{"compound": "trigonal Nb6InS8", "space_group": "P3", "system": "neutral S_i defect, 30-atom host supercell, chemical potentials taken from the elemental phases", "method": "PBEsol", "defect formation enthalpy ΔHf [eV]": 0.73}
{"compound": "rhombohedral Rh4BiP3S4", "space_group": "R3", "method": "HSE06", "median of the optical transition energies [eV]": 4.237, "mixing enthalpy with respect to P213 RhBiS and P213 RhPS [meV atom⁻¹]": 97.71}
{"compound": "tetragonal TiNbC2", "space_group": "P4/mmm", "system": "(110) facet, t_film = 8.8 Å", "method": "PET-MAD-S 1.6 (machine-learned potential)", "surface energy σ [J/m^2]": 1.68}
{"compound": "B2 LaTl", "system": "neutral B_i defect, periodic cell with 32 atoms", "method": "r2SCAN+SOC", "average DOS within approximately ±0.4 eV of the Fermi level [states/eV per atom]": 0.773}
{"compound": "VAlF5", "space_group": "Immm", "system": "(001) surface, 7.6 Å film", "method": "r2SCAN", "largest single-site spin moment (m_max) [Bohr magnetons]": 2.356}
{"compound": "MgSb2F8", "system": "neutral F vacancy (site 1 of 3) in a sheet, 33-atom cell, from the pure elements", "method": "HSE06", "remark": "doubtful: it includes the strain energy of another functional's geometry", "defect formation enthalpy ΔHf [eV]": 4.75}
{"compound": "monoclinic CaSnBr4", "space_group": "C2/m", "system": "neutral Ca_i defect, 36-atom host supercell, chemical potentials taken from the elemental phases", "method": "rVV10", "defect formation enthalpy ΔHf [eV]": -1.56}
{"compound": "tetragonal Ca2Ru2O7", "space_group": "I41/amd", "method": "PBEsol", "average DOS within approximately ±0.4 eV of the Fermi level [states/eV per atom]": 0.648}
{"compound": "tetragonal MnCo2Al", "space_group": "P4/mmm", "system": "neutral Co_Al defect, periodic cell with 32 atoms", "method": "PBEsol+DMFT", "largest local d moment surviving at long times in the paramagnet [Bohr magnetons]": 3.247, "largest instantaneous d-shell moment m_inst [Bohr magnetons]": 3.469}
{"compound": "orthorhombic KCuS", "space_group": "Pnma", "system": "Ni_Cu defect, substitution level 1/8", "method": "r2SCAN", "total spin moment ms of the cell [Bohr magnetons]": 1, "largest single-site spin moment (m_max) [Bohr magnetons]": 0.866}
{"compound": "L12 Fe3Pt", "space_group": "Pm-3m", "system": "Mg substituting for Pt, 1 in 8", "method": "GAM", "remark": "doubtful: it includes the strain energy of another functional's geometry", "substitutional energy [eV]": 1.58}
{"compound": "cubic Mg6In2N", "space_group": "Fm-3m", "method": "HSEsol", "average DOS within approximately ±0.2 eV of the Fermi level [states/eV per atom]": 0.396}